First-principles data

The (101) surface of Fe5Co4Pd (P4/m) (10.4 Å film) was studied in HSE06, where its workfunction equals 3.9 eV. Within PBEsol, BaMgBi2 (100) (#129) (7.0 Å film) is found to have a workfunction of 3.8 eV. A neutral Mo-site vacancy in W2MoGe2Si4 (#107) (36-atom cell) was studied in PBEsol, where its D(E) averaged from about 0.4 eV below to about 0.4 eV above EF equals 0.209 states/eV per atom. Within PET-OMAD-S (machine-learned potential), SrPd2P4 (#139) is found to have a second-order elastic constant C44 of 33.12 GPa, a ν_VRH of 0.325, a longitudinal sound velocity vl (polycrystalline) of 5.443 km/s, a polycrystalline transverse sound velocity of 2.772 km/s and an elastic Debye temperature θD of 346.5 K. An In-on-Zn substitution in La2Rh3Zn (#166) (1 in 4) was studied in r2SCAN+SOC, where its ΔE_sub equals 0.0 eV. A (100) slab of FeIrB (about 8 Å thick (on the ordered crystal's own axes), with Ru for the outermost Fe) was studied in HSE06, where its D(E) averaged from about 0.2 eV below to about 0.2 eV above EF equals 0.276 states/eV per atom, its near-EF spin polarization equals -5.73 % and its max. atomic spin moment ms equals 3.227 Bohr magnetons. Within HSE06, Te substituting for P (next to 1 Al and 3 In) in InAl3P2As2 (P3m1) (1 in 18) is found to have a theoretical HOMO-LUMO gap of 0.000 eV. Within HSE12s, Pt8In (100) (#139) (8.4 Å film) is found to have a theoretical energy gap of 0.0 eV. Ir8Te3S9 (P1) was studied in r²SCAN, where its heat of formation equals -0.3 eV/atom. A two-dimensional crystal of silicon monotelluride (#36) (1 layer) was studied in HSE06+D3, where its theoretical lowest direct bandgap equals 1.175 eV. A neutral Al-site vacancy in SrAlNbO5 (#15) (32-atom cell, from the pure elements) was studied in PBEsol (remark: doubtful), where its energy of formation equals 12.0 eV. InGaO2 (R-3m) was studied in LDA, where its theoretical energy gap equals 0.0 eV.